Calculations on YTeCl in P4/nmm with r2SCAN meta-GGA yield a heat of formation of -2.0 eV/atom.